Computed values

Al<sub>2</sub>P<sub>4</sub>Rb<sub>2</sub>Ti [P4<sub>2</sub>/mcm, tetragonal]; r²SCAN+rVV10; shear modulus 25 GPa; Young's modulus 62 GPa
SrMgAl4C4 [P2/m]; r2SCAN; shear modulus 97 GPa; Young's modulus 234 GPa
Hg<sub>2</sub>SiTe<sub>4</sub> [I-4, tetragonal]; r²SCAN+rVV10; shear modulus 17 GPa; Young's modulus 44 GPa
LaBiO4 [C2/c]; r2SCAN; shear modulus 53 GPa; Young's modulus 138 GPa
Ge<sub>4</sub>Ir<sub>4</sub>Nb<sub>2</sub>TaV [I-42m, tetragonal]; r2SCAN; shear modulus 82 GPa; Young's modulus 218 GPa
SbOCl [R-3]; r²SCAN+rVV10; shear modulus 5 GPa; Young's modulus 14 GPa
Si2OS3 [P-31m]; r2SCAN; shear modulus 10 GPa; Young's modulus 25 GPa
CsK<sub>2</sub>P [Fm-3m, cubic]; r²SCAN+rVV10; shear modulus 11 GPa; Young's modulus 28 GPa
BeN<sub>2</sub>W [P6<sub>3</sub>mc, hexagonal]; r2SCAN; shear modulus 195 GPa; Young's modulus 483 GPa
Ba<sub>2</sub>MoO<sub>4</sub> [I4/mmm, tetragonal]; r2SCAN; shear modulus 59 GPa; Young's modulus 154 GPa
Y4ZrRuRhN [I4mm]; r2SCAN; shear modulus 46 GPa; Young's modulus 120 GPa
AgZnGaS3 [Cm]; r2SCAN; shear modulus 26 GPa; Young's modulus 70 GPa
Ru<sub>3</sub>ScY<sub>4</sub> [P4/mmm, tetragonal]; r2SCAN; shear modulus 37 GPa; Young's modulus 95 GPa
AsLiNi<sub>2</sub> [Fm-3m, cubic]; r2SCAN; shear modulus 45 GPa; Young's modulus 122 GPa
Al<sub>5</sub>Ti<sub>3</sub>Zn<sub>4</sub> [Pmmm, orthorhombic]; PBEsol; shear modulus 85 GPa; Young's modulus 205 GPa
Cd<sub>3</sub>Cs<sub>2</sub>Te<sub>4</sub> [Ibam, orthorhombic]; r²SCAN+rVV10; shear modulus 10 GPa; Young's modulus 26 GPa
BiMnO<sub>5</sub>Pt [Pbam, orthorhombic]; r2SCAN; shear modulus 58 GPa; Young's modulus 153 GPa
Be<sub>3</sub>Te<sub>4</sub>Zn [P-43m, cubic]; r²SCAN+rVV10; shear modulus 37 GPa; Young's modulus 91 GPa
SrAl2GeO6 [P21/c]; r2SCAN; shear modulus 74 GPa; Young's modulus 189 GPa
GeO<sub>4</sub>V [I4<sub>1</sub>md, tetragonal]; r²SCAN+U; shear modulus 142 GPa; Young's modulus 360 GPa
BaCaMgTe<sub>3</sub> [Pnma, orthorhombic]; r2SCAN; shear modulus 17 GPa; Young's modulus 41 GPa
MnFeAl2 [I4/mmm]; r2SCAN; shear modulus 71 GPa; Young's modulus 177 GPa
Ag4WO5 [I-4]; r²SCAN+U; shear modulus 6 GPa; Young's modulus 18 GPa
Al<sub>5</sub>Nb<sub>3</sub>O<sub>12</sub> [P6<sub>3</sub>/mmc, hexagonal]; r²SCAN+rVV10; shear modulus 137 GPa; Young's modulus 348 GPa